DFT results

When a (110)-oriented surface of tetragonal YScCu2 [P4/mmm, #123] (slab thickness = 7.0 Å) is calculated with DFT-LDA (remark: doubtful: it includes the strain energy of another functional's geometry), the surface energy is 1.59 J/m^2.